Simulation summary

Bi2GaO5 [C2/c], (100) surface, ending in half a plane of O over Bi and, on the other side, ending in half a plane of O over O and Bi
functional: r2SCAN
mean surface energy: 0.61 J/m²
mean tensile surface stress averaged over directions: 0.8 N/m

caesium hydrogen sulfate [P2₁/c], (010)-oriented surface, terminated by H over a half-occupied layer of O, O and CsS, from the bulk band edges
functional: HSE06
electron affinity: 0.0 eV

K(H₂SO₄)(HSO₄) [P2₁/c], (001)-oriented surface, terminated by H over O (out of KO₂), a half-occupied layer of S₂O₂, 2 O, H, O, H, O, O, S, KO (out of KO₂) and H
functional: r2SCAN
outer atoms move out from slab middle (H): 0.11 Å

valentinite (diantimony trioxide), self-trapped electron polaron
functional: r2SCAN
trapping energy: 0.21 eV
level below conduction band: 1.82 eV
distortion energy: 1.61 eV